First-principles data

According to TASK, a Ga dangling bond (backed by three N) with added NH2 near the interface of Al2O3 on Al0.25Ga0.75N(0001) (0.8 Å deep in Al₀.₂₅Ga₀.₇₅N, interface 1, Ga-face (0001) Al₀.₂₅Ga₀.₇₅N/Al₂O₃) (remark: one site in one model; a metastable level in HSE06; the glass itself may hold the carrier; a lower structure may be missing; the passivant also bonds to other atoms; its depth differs with its charge; the same calculation in HSE06 missed its lab check) has a transition level above valence band of Al0.25Ga0.75N (+1/0) of 0.03 eV.
According to r2SCAN meta-GGA, an O atom (bonded to 2 In, 1 Ga and 1 Zn; 3.88 Å from the defect) at interstitial H (charge -1; as a hydroxyl; nearest metals Ga at 2.4 Å, Zn at 2.5 Å, Ga at 2.8 Å, In at 2.8 Å and Zn at 3.0 Å) in In-Ga-Zn oxide (amorphous, 1:4:1 metal atomic ratio) (remark: not checked against measurements; a learned potential made the glass; metals trap two of the electrons, and in HSE06 such forms are almost never as stable as charge +1; without the cell's charged background, about 0.2 eV higher per unit of positive charge; with the core hole its sign may differ) has an initial-state O 1s binding-energy shift (relative to its element's mean in the defect-free film) of -0.01 eV and an initial-state O 1s binding-energy shift (relative to the same atom without the defect) of 0.01 eV.